First-principles data

Formula & Symmetry & System & Functional & Remark & Result \\
\hline
SnPt2S2Se4 & P3m1, No. 156 & - & rVV10 & - & density of electronic states g(E) within roughly 0.4 eV on either side of the Fermi level 0.194 states/eV per atom \\
Heusler NbRu2Al & - & aluminum-site copper (CuAl), 1 of 8 replaced & r2SCAN & - & density of electronic states g(E) within roughly 0.4 eV on either side of the Fermi level 0.375 states/eV per atom \\
Fe5Al8 & I-43m & Sc substituting for Al (12-fold site), 1 in 16 & r2SCAN & - & density of electronic states g(E) within roughly 0.4 eV on either side of the Fermi level 0.450 states/eV per atom; spin polarization P close to the Fermi level -41.69 %; total spin moment ms of the cell 16.95 μ_B; maximum site-projected spin moment 2.249 μ_B \\
MgScNb2N4 & P2/m, No. 10 & - & r2SCAN-L & - & density of electronic states g(E) within roughly 0.4 eV on either side of the Fermi level 0.362 states/eV per atom \\
Pt3Al & Pm-3m, No. 221 & aluminum-site rhodium (RhAl), 1 of 8 replaced & HISS & - & density of electronic states g(E) within roughly 0.4 eV on either side of the Fermi level 0.539 states/eV per atom \\
LiIrBi2O6 & R3, No. 146 & bismuth-site lead (PbBi) (site 1 of 2), 1 of 8 replaced & vdW-DF-cx & - & density of electronic states g(E) within roughly 0.4 eV on either side of the Fermi level 0.447 states/eV per atom \\
CdI2-type HfTe2 & - & hafnium-site palladium (PdHf), 1 of 9 replaced & r2SCAN & - & density of electronic states g(E) within roughly 0.4 eV on either side of the Fermi level 0.291 states/eV per atom \\
TaMnPt2 & P4/mmm & neutral Ta vacancy, 32-atom cell & PBEsol & - & density of electronic states g(E) within roughly 0.4 eV on either side of the Fermi level 0.527 states/eV per atom; spin polarization P close to the Fermi level -37.31 %; total spin moment ms of the cell 19.47 μ_B; maximum site-projected spin moment 3.083 μ_B \\
ZrCoSi & P21/m, No. 11 & - & r2SCAN-L & doubtful: the average over energy may be far from the value at the Fermi level itself, and can even change the other way & density of electronic states g(E) within roughly 0.4 eV on either side of the Fermi level 0.690 states/eV per atom \\
Pt5Ni3Ge7Si & Pm, No. 6 & - & PBEsol & - & density of electronic states g(E) within roughly 0.4 eV on either side of the Fermi level 0.313 states/eV per atom \\
MgCoGe & P4/nmm, No. 129 & cobalt-site rhodium (RhCo), 1 of 8 replaced & LAK & - & density of electronic states g(E) within roughly 0.4 eV on either side of the Fermi level 0.443 states/eV per atom \\
CaCu4P2 & R-3m, No. 166 & - & MS-PBEl & - & density of electronic states g(E) within roughly 0.4 eV on either side of the Fermi level 0.196 states/eV per atom \\